First-principles data

rhombohedral SrTh2B2O8 (space group R-3m)
functional: r2SCAN+rVV10
density: 8.18 g cm⁻³
E_hull (compound itself excluded from the hull): 179 meV atom⁻¹
E_coh: 7.19 eV per atom

LaAcO2Te (space group Pmmn)
functional: r2SCAN+rVV10
density: 7.52 g cm⁻³
E_hull (compound itself excluded from the hull): 5 meV atom⁻¹
E_coh: 6.58 eV per atom

CsKI2 (space group P4/mmm)
functional: r2SCAN+rVV10
density: 4.17 g cm⁻³
E_hull (compound itself excluded from the hull): 30 meV atom⁻¹
E_coh: 2.87 eV per atom

FeNi5 (space group Cmmm)
functional: r2SCAN
density: 9.01 g cm⁻³
E_hull (compound itself excluded from the hull): 3 meV atom⁻¹
E_coh: 4.74 eV per atom
D(EF): 0.61 per eV per atom

tetragonal Zn4MnO5 (space group I-4m2)
functional: r2SCAN+U
density: 5.46 g cm⁻³
E_hull (compound itself excluded from the hull): 10 meV atom⁻¹

hexagonal Ti2Ta (space group P6/mmm)
functional: r2SCAN+rVV10
density: 8.75 g cm⁻³
E_coh: 6.00 eV per atom
D(EF): 0.775 per eV per atom

orthorhombic NaCu3O2 (space group Ibam)
functional: r2SCAN+U
density: 5.33 g cm⁻³
E_hull (compound itself excluded from the hull): 29 meV atom⁻¹

rhombohedral InSn2As2 (space group R-3m)
functional: vdW-DF3-opt2
density: 6.47 g cm⁻³
E_hull (compound itself excluded from the hull): 22 meV atom⁻¹
D(EF): 0.32 per eV per atom

rhombohedral CoBe8Ga (space group R3m)
functional: PBEsol
density: 3.88 g cm⁻³
E_hull (compound itself excluded from the hull): 80 meV atom⁻¹
D(EF): 0.19 per eV per atom

rhombohedral Li3Pt2 (space group R-3m)
functional: rev-vdW-DF2
density: 10.33 g cm⁻³
E_hull (compound itself excluded from the hull): 86 meV atom⁻¹
D(EF): 0.34 per eV per atom

orthorhombic VMn3 (space group Immm)
functional: r2SCAN
density: 6.30 g cm⁻³
E_hull (compound itself excluded from the hull): 20 meV atom⁻¹
E_coh: 3.69 eV per atom
D(EF): 0.65 per eV per atom

O'3-sodium nickel oxide
functional: r2SCAN+U
density: 4.80 g cm⁻³
observed: density = 4.72 g/cm³ (monoclinic low-temperature form)

monoclinic CaCo3O(PO4)3 (space group P21/m)
functional: r2SCAN+U
density: 3.69 g cm⁻³
E_hull (compound itself excluded from the hull): 36 meV atom⁻¹

Ba4Sn (space group P4/nbm)
functional: r2SCAN
density: 3.91 g cm⁻³
E_coh: 2.64 eV per atom
D(EF): 0.57 per eV per atom

orthorhombic Ba2Ga2GeP2N8 (space group Pmn21)
functional: r2SCAN+rVV10
density: 5.43 g cm⁻³
E_hull (compound itself excluded from the hull): 87 meV atom⁻¹
E_coh: 4.86 eV per atom

tetragonal Sr3NdGe4O12 (space group P4/mmm)
functional: r2SCAN+rVV10
density: 6.53 g cm⁻³
E_hull (compound itself excluded from the hull): 73 meV atom⁻¹
D(EF): 0.04 per eV per atom

orthorhombic cobalt rhodite (space group Imma)
functional: r2SCAN+U
density: 7.03 g cm⁻³
E_hull (compound itself excluded from the hull): 193 meV atom⁻¹

tetragonal Rb2NiF5 (space group P4/mmm)
functional: r2SCAN+U
density: 3.75 g cm⁻³
E_hull (compound itself excluded from the hull): -9 meV atom⁻¹

triclinic Ti4Ta3N8 (space group P-1)
functional: r2SCAN
density: 9.03 g cm⁻³
E_coh: 7.01 eV per atom
D(EF): 0.27 per eV per atom

orthorhombic BaHfSe3 (space group Pbca)
functional: r2SCAN+rVV10
density: 6.49 g cm⁻³
E_coh: 5.31 eV per atom

TiMoTeSeS2 (space group P-3m1)
functional: rev-vdW-DF2
density: 5.49 g cm⁻³
E_hull (compound itself excluded from the hull): 55 meV atom⁻¹
D(EF): 0.14 per eV per atom

trigonal Li5Cu2Si2 (space group P-3m1)
functional: r2SCAN
density: 3.01 g cm⁻³
E_hull (compound itself excluded from the hull): -19 meV atom⁻¹
E_coh: 3.06 eV per atom
D(EF): 0.13 per eV per atom

Rb2Ni3SbO8 (space group P-1)
functional: r2SCAN+U
density: 4.96 g cm⁻³
E_hull (compound itself excluded from the hull): 24 meV atom⁻¹

monoclinic Se8S (space group C2)
functional: r2SCAN+rVV10
density: 4.61 g cm⁻³
E_hull (compound itself excluded from the hull): 12 meV atom⁻¹
E_coh: 2.73 eV per atom

trigonal Pt4Hf3S14 (space group P-3)
functional: r2SCAN+rVV10
density: 6.38 g cm⁻³
E_coh: 5.16 eV per atom

monoclinic MgTe5 (space group C2)
functional: r2SCAN+rVV10
density: 5.64 g cm⁻³
E_coh: 2.65 eV per atom

orthorhombic Ra2Pt2Cu (space group Immm)
functional: PBEsol
density: 11.84 g cm⁻³
D(EF): 0.35 per eV per atom

trigonal MnOs8Cu (space group P-3m1)
functional: r2SCAN
density: 19.65 g cm⁻³
E_hull (compound itself excluded from the hull): 33 meV atom⁻¹
E_coh: 7.20 eV per atom
D(EF): 0.56 per eV per atom

germanium disulfide-II
functional: r2SCAN+rVV10
density: 3.25 g cm⁻³
E_hull (compound itself excluded from the hull): -118 meV atom⁻¹
E_coh: 3.80 eV per atom
observed: GeS2 (orthorhombic, Fdd2): density = 3.01 g/cm³ (298 K); GeS2 (phase not stated): cohesive energy = 3.63 eV per atom (heats of formation)

monoclinic BaLaThCu3Bi4 (space group Cc)
functional: r2SCAN+rVV10
density: 9.86 g cm⁻³
E_hull (compound itself excluded from the hull): 46 meV atom⁻¹
E_coh: 4.19 eV per atom

monoclinic Rb2GeSbS4I (space group P21)
functional: r2SCAN+rVV10
density: 3.62 g cm⁻³
E_hull (compound itself excluded from the hull): 15 meV atom⁻¹
E_coh: 3.39 eV per atom

monoclinic Sc5Co2 (space group C2/c)
functional: r2SCAN
density: 4.14 g cm⁻³
E_hull (compound itself excluded from the hull): 42 meV atom⁻¹
E_coh: 4.34 eV per atom
D(EF): 1.11 per eV per atom